Within PBEsol, rutile TiO2 (100) (t_film = 6.9 Å) is found to have a mean distance to the nearest neighbour of 1.871 Å, a distance between the film's outermost nuclei of 6.470 Å and a shortest distance between two atoms of 1.844 Å.